compound  case  theory  remark  local spin population from Voronoi analysis [electrons]  d-projected spin magnetization within the atom's PAW sphere [electrons]
ferroelectric orthorhombic hafnium(IV) oxide  pair made of an Al dopant on a Hf site and a N dopant on an O site, charge +3, spin 1/2, on the O site with 3 Hf at a mean 2.10 Å, about C1 symmetry, nucleus: Hf with 7 O at 2.08 to 2.28 Å, 3.01 Å from the atom with the most spin  HSE06 hybrid DFT  the electron may be partly the host's own  0.002  0.001